Calculated properties

GdBrF [R3m] was studied in r2SCAN+rVV10, where its density equals 6.44 g/cm³, its energy above competing phases equals 227 meV/atom and its cohesive energy equals 4.96 eV/atom.